DFT results

crystal  functional  remark  pK_a at 25 °C  ΔG° of reaction at 25 °C [kJ mol⁻¹]
aqueous-phase deprotonation step [PtCl(OH)3(H2O)2] → [PtCl(OH)4(H2O)]⁻ + H⁺  ωB97M-V/SMD//B3LYP-D4 with no outer waters and a literature proton hydration energy  this method missed its lab check; the method's mean absolute error on like measurements is 4.1 log units  2.7  15.4